Computed values

Crystal	Symmetry	Theory	Formation energy [eV per atom]
Zr2CrFe3	Amm2	r²SCAN	-0.1